{"formula": "CdIr2Te4", "sg": "Fd-3m, cubic", "xc": "r²SCAN", "r2SCAN electronic dielectric constant": 14.45}
{"formula": "Se11S", "sg": "C2, monoclinic", "xc": "HSE06", "calculated electronic band gap [eV]": 1.7}
{"formula": "Nb2O3F3", "sg": "P-3m1, trigonal", "xc": "r2SCAN+rVV10", "ħω_p (largest principal component) [eV]": 2.27}
{"formula": "La4BiO4I", "sg": "C2/m, monoclinic", "case": "temperature: 300", "xc": "r²SCAN", "κ_ph ∥ c (300 K, BTE, r2SCAN) [W/m-K]": 3.01}